Calculations on ordered PbHf0.5Zr0.5O3(01-15) [R3] with DFT-r2SCAN yield a surface formation energy of 1.1 J m-2.
With DFT-r2SCAN, we obtain for Y2MgSe4(310) [Fd-3m] a surface formation energy of 0.7 J m-2.
Calculations on ordered Hg0.75Zn0.25Te(102) [I-42m] with r²SCAN+rVV10 yield a surface formation energy of 0.3 J m-2.
Calculations on La3Mg4Si4(010) [Immm] with DFT-r2SCAN yield a surface formation energy of 0.8 J m-2.